{"compound": "shorted MFM stack of NbN(110)/o-Hf0.5Zr0.5O2(001) (Pca21)/NbN(110)", "system": "8 cation planes thick, ordered alloy, rock-salt NbN strained to fit the film, abrupt single-domain model, polarization counted from cubic fluorite, planes counted from the interface that the polarization points away from", "method": "r2SCAN+rVV10", "remark": "not checked against measurements", "N(E_F) in cation plane 1 [per eV per cation]": 0.059, "N(E_F) in cation plane 2 [per eV per cation]": 0.0030, "N(E_F) in cation plane 3 [per eV per cation]": 0.00026, "N(E_F) in cation plane 4 [per eV per cation]": 3.3e-05, "N(E_F) in cation plane 5 [per eV per cation]": 0.00011, "N(E_F) in cation plane 6 [per eV per cation]": 0.0013}
{"compound": "elementary step CO_ads → C_ads + O_ads at the Si-terminated NbSi2(10-12) surface", "method": "harmonic transition-state theory on RPBE//rev-vdW-DF2", "remark": "the surface itself rearranges", "300 °C reverse rate constant per site at unit coverages, log10(k/s⁻¹)": -4.1}
{"compound": "clean W(100)", "system": "one impact of a neutral 8 eV He atom, 0° off-normal, 0 K slab, initial line of flight 0.70 Å from W in the top layer and 1.64 Å from W at z = 1.5 Å, depth z positive into the slab from the outermost host atom", "method": "r2SCAN molecular dynamics", "remark": "one trajectory, not a mean", "potential energy change ΔV at 0.7 fs along the trajectory [eV]": 0.02, "potential energy change ΔV at 4 fs along the trajectory [eV]": 0.09, "potential energy change ΔV at 7.3 fs along the trajectory [eV]": 0.24, "potential energy change ΔV at 10.7 fs along the trajectory [eV]": 1.24, "potential energy change ΔV at 13.8 fs along the trajectory [eV]": 5.95, "potential energy change ΔV at 15.9 fs along the trajectory [eV]": 3.73}
{"compound": "gaseous Nb(NtBu)Br2⁻", "system": "triplet, anion of: dibromo(tert-butylimido)niobium", "method": "ωB97X-D3(BJ)", "zero-point vibrational energy [eV]": 3.471}
{"compound": "α-quartz SiO2", "space_group": "P3221, No. 154", "system": "Ga-N pair (Ga_Si–N_O), charge -1, spin 1/2, about C1 symmetry, nucleus: O with 2 Si at 1.60 to 1.62 Å, 2.68 Å from the atom with the most spin", "method": "HSE", "smallest-magnitude principal value of the ¹⁷O hyperfine tensor [MHz]": -2.81, "oxygen-17 hyperfine interaction tensor eigenvalue with the middle absolute value [MHz]": -3.30, "oxygen-17 hyperfine interaction tensor eigenvalue farthest from zero [MHz]": -7.05, "core contribution to the ¹⁷O Fermi contact term [MHz]": 0.70}
{"compound": "clean Ru(0001)", "system": "reaction HfCp(NMe2)3 → Hf(C5H5)(NMe2)2* + NMe2* (HfCp(NMe2)3 = (cyclopentadienyl)tris(dimethylamido)hafnium) at a full inhibitor layer of HCOOH (bound by HCOOH → CHO2* + ½ H2; 7.6 per nm²), cell footprint 1.57 nm²", "method": "rev-vdW-DF2//r2SCAN+rVV10", "remark": "not checked against measurements; a structure isn't fully relaxed; from a constrained structure, not a true saddle; its electronic state is in doubt; the inhibitors move aside, over an unknown barrier", "transition-state energy relative to the separated reactants [eV]": 4.41, "reaction barrier from the adsorbed state [eV]": 5.32, "shift of the transition-state energy by the inhibitor, inhibited less uninhibited surface, each at its best site [eV]": 6.19}
{"compound": "solid-state Al(C2H7N)H3 whose C2H7N unit is written CNC in SMILES", "system": "molecular solid, P21/c, 4 f.u. per primitive cell", "method": "rev-vdW-DF2", "mean r(Al–N) [Å]": 2.054, "min. intermol. H-H dist. [Å]": 1.67, "nearest N–H distance between neighboring molecules [Å]": 2.69, "nearest C–H distance between neighboring molecules [Å]": 3.06, "min. intermol. Al-Al dist. [Å]": 2.84}
{"compound": "amorphous Al2O3 surface with an OH density of 7.2 nm⁻²", "system": "MoO2Cl2 adsorbed on a full inhibitor layer of iodoethane (bound by EtI + H* → C2H5* + HI; 4.5 per nm²), less one molecule per cell,, A = 1.11 nm², P = 10 Pa", "method": "transition-state theory on rev-vdW-DF2//r2SCAN+rVV10", "remark": "not checked against measurements; one patch of a glass that a learned potential made; the slab has a lower form; with estimated vibrations", "log10 of the equilibrium fractional coverage of the molecular (non-dissociated) precursor state at 400 °C, ignoring its reactions": -7.5}
{"compound": "single gas-phase pair of neutral Xe and Bi atoms", "system": "different orbitals for different spins, lowest state found", "method": "scalar-relativistic r2SCAN", "remark": "spin-contaminated, so the true ground state's may differ", "N↑ − N↓ at 0.8 Å separation": 1, "N↑ − N↓ at 0.9 Å separation": 1}
{"compound": "amorphous InGaZnO4 of low density (4.75 g/cm³)", "system": "H atom (neighbours Zn at 1.62 Å (which has 3 O), Zn at 1.68 Å (3 O); nearest O at 2.81 and 3.01 Å) at interstitial H (charge -1; as H on metal; nearest metals Zn at 1.6 Å, Zn at 1.7 Å, Ga at 3.7 Å, In at 3.8 Å and Zn at 3.9 Å)", "method": "HSE06 on r2SCAN geometries", "remark": "such values missed their lab check, which had only other elements; a learned potential made the glass; usually not the lowest form at this charge; includes a lasting rearrangement of the glass", "C_Q (e²qQ/h) of ²H [MHz]": 0.060, "electric field gradient asymmetry parameter": 0.64}
{"compound": "Mo", "space_group": "Im-3m, No. 229", "system": "S–vacancy complex, exposed to S2 gas at 1 bar, equilibrium vacancy population, compound formation suppressed", "method": "PBEsol on rescaled r2SCAN geometries", "remark": "not checked against measurements", "log10 of the equilibrium concentration of dissolved S in atoms per host atom at 100 °C": -4.1, "log10 of the equilibrium concentration of dissolved S in atoms per host atom at 400 °C": -3.7, "log10 of the equilibrium concentration of dissolved S in atoms per host atom at 800 °C": -3.4}
{"compound": "dissociative ionization of gaseous Re(OH)3 by electron impact to give Re(OH)2 + OH⁺ + 2 e⁻", "method": "r2SCAN-D4//ωB97X-D3(BJ)", "remark": "not checked against measurements; includes a large, rough spin-orbit shift; a ground state's spin is unsure", "E_th (thermochemical, 0 K) [eV]": 17.36}
{"compound": "Nb5B6", "space_group": "Cmmm", "system": "r2SCAN structure, axes a < c < b", "method": "LAK", "Sharvin conductance per unit area through the (001) plane [×10¹⁵ S/m²]": 0.567, "Sharvin conductance per unit area through the (100) plane [×10¹⁵ S/m²]": 0.622, "Sharvin conductance per unit area through the (010) plane [×10¹⁵ S/m²]": 0.575, "Sharvin conductance per unit area through the (110) plane [×10¹⁵ S/m²]": 0.623, "Sharvin conductance per unit area through the (101) plane [×10¹⁵ S/m²]": 0.583, "Sharvin conductance per unit area through the (011) plane [×10¹⁵ S/m²]": 0.566}
{"compound": "bare Cu(111) with adsorbed Fe(acac)3", "system": "molecular adsorption, coverage 0.67 nm⁻²", "method": "rev-vdW-DF2", "remark": "partly dissociated, with a bond stretched by over 18%", "min. d(Fe–Cu), adsorbate Fe to surface Cu [Å]": 2.60}
{"compound": "vacancy-compensated La-doped ZrO2 (monoclinic, P21/c) with 6.25% La on cation sites and 1.56% vacancies on O sites", "system": "film constrained in plane to the (001) net of the polar phase, biaxially strained by -1%, own lowest-energy orientation, alloy modeled by one Zr30La2O63 SQS", "method": "r2SCAN+rVV10", "remark": "not checked against measurements", "mean static relative permittivity at constant strain": 20.0, "static permittivity normal to the film at fixed strain, with its long axis along the film's normal and its twofold axis in the film's plane": 17.3, "one third of the trace of the optical dielectric tensor": 4.90, "smallest principal component of the clamped static dielectric tensor": 17.0, "median principal value of the static relative permittivity tensor, constant strain": 21.2, "largest principal static ε_r at constant strain": 22.0}
{"compound": "H-terminated Si(100)-(2×1), one H per surface dimer atom", "system": "reaction Si-H* + MoO2Cl2 → Si-MoO2Cl* + HCl at a full inhibitor layer of butylphosphonic acid (bound by BuPO3H2 + H* → PC4H10O3* + H2; 5.1 per nm²), less one molecule per cell,, cell footprint 1.18 nm²", "method": "rev-vdW-DF2//r2SCAN+rVV10", "remark": "not checked against measurements; the separated products may be too high", "reaction energy from the separated reactants to the separated products [eV]": 1.30}